DFT results

## SrCa2YPd in P4/mmm
r²SCAN results
mean Bader basin volume (Sr): 34.5 Å³
mean Bader basin volume (Ca): 20.2 Å³
mean Bader basin volume (Y): 46.8 Å³
mean Bader basin volume (Pd): 61.9 Å³

## triclinic C20H26CoF8N4O10 in No. 2
r²SCAN+rVV10 shifted to the HSE06 gap results
refractive index at 589 nm (at 23° from b): 1.47
refractive index at 589 nm (at 33° from c): 1.52
refractive index at 589 nm (at 46° from a): 1.57

## rhombohedral InIrSe3 in No. 148
r²SCAN+rVV10 results
field gradient Vzz (Se): -7.25 ×10²¹ V/m²
field gradient's asymmetry (Se): 0.95

## monoclinic La3Ir4Ga2 in No. 12
r²SCAN results
elastic constant (C46): 2.0 GPa